Calculated properties

rev-vdW-DF2 gives the bond scission of adsorbed BH$_2$Cl that gives BHCl* and H* on molybdenum (321) (remark: not checked against measurements) a reaction energy E$_{rxn}$, non-interacting separate adsorbates of -0.29 eV. RPBE//rev-vdW-DF2 predicts that the elementary step SiHOC(CH$_3$)(CHC(CH$_3$)(O))(ads) → acac(ads) + SiH(ads) on the Ru(10$\bar{1}$5) surface (acac: acetylacetonate) (remark: not checked against measurements; a bond is so stretched that an adsorbate may be little more than its pieces) has a reaction energy E$_{rxn}$, non-interacting separate adsorbates of -0.74 eV.